According to PBE+D3(BJ), the (101̄0) face of CuAl₃ (P3̄m1) (thickness t = 9.6 Å) has an E_vac − EF of 4.27 eV.

According to DFT-LDA, the (001) face of rock-salt ScN (thickness t = 11.3 Å) has an E_vac − EF of 3.80 eV.

At the DFT (PBEsol) level, the (001) face of CoCu₂ (I4/mmm) (thickness t = 16.5 Å) shows an E_vac − EF of 4.73 eV.

According to DFT-LDA, the (101̄0) face of δ-AuSn (thickness t = 11.3 Å) has an E_vac − EF of 4.45 eV.

According to DFT-LDA, an ultrathin sheet of vulcanite (CuTe) (Pmmn) (2L) has an E_vac − EF of 4.59 eV.

At the DFT (PBE) level, the (10-11) surface of hexagonal GeSb2Te4 (R-3m) (11.2 Å film) shows an E_vac − EF of 4.78 eV.

According to r2SCAN meta-GGA, the (100) face of TiNbGe₂Si₂ (C2) (thickness t = 8.5 Å) has an E_vac − EF of 4.26 eV.

At the DFT-LDA level, the (010) face of Zr₃CN₂ (Immm) (thickness t = 6.9 Å) shows an E_vac − EF of 2.79 eV.

At the rev-vdW-DF2 level, an ultrathin sheet of FeI₂ (P3̄m1) (3L) (remark: not the ground state) shows an E_vac − EF of 5.15 eV.

Measurements on NbB2 (P6/mmm) find a work function of 3.65 eV (probably effective work function, type uncertain, thermionic emission). At the DFT (PBEsol) level, the (112̄0) face of AlB2-type NbB₂ (P6/mmm) (thickness t = 9.3 Å) shows an E_vac − EF of 4.74 eV.

At the r2SCAN meta-GGA level, the (112̄0) face of PtCuAl₄ (R3̄m) (thickness t = 6.2 Å) shows an E_vac − EF of 4.54 eV.

As measured, TiSi2 (Fddd) has a work function of 3.95 eV. At the DFT (PBEsol) level, the (010) face of C54 TiSi₂ (Fddd) (thickness t = 10.2 Å) shows an E_vac − EF of 4.65 eV.